Simulation summary

Crystal & Case & Functional & Remark & Result \\
\hline
reaction in water with H2O2 and Si(OH)3(NHSi(OH)3) as reactants and Si(OH)3(NH2) and Si(OH)3(OOH) as products & in pure water, 1 M undissociated molecules, continuum solvation only & r²SCAN-D4/SMD//B3LYP-D4 & checked against only a few measurements & reaction Gibbs energy Δ_rG at 25 °C -20.8 kJ/mol \\
amorphous 4:1:1 indium-gallium-zinc oxide & nearest metal to an H on metal at interstitial H (charge -1) & r²SCAN & such values missed their lab check; a learned potential made the glass; some sites include a lasting rearrangement of the glass; most sites probably have a lower form & mean absolute ⁶⁷Zn NQCC (C_Q) across 10 sites where that atom is Zn 24.9 MHz; minimum absolute nuclear quadrupole coupling constant C_Q of zinc-67 among 10 sites where that atom is zinc 17.9 MHz; 10-site maximum of the magnitude of C_Q = eQV_zz/h for Zn-67 where the atom in question is Zn 38.9 MHz; ⁶⁷Zn NQCC (C_Q) magnitude scatter (1σ, N = 10 Zn sites) 7.0 MHz; mean abs(C_Q) of ⁶⁷Zn over 7 sites coordinated by 3 O and 1 H 25.8 MHz; mean abs(C_Q) of ⁶⁷Zn over 3 sites coordinated by 4 O and 1 H 22.9 MHz \\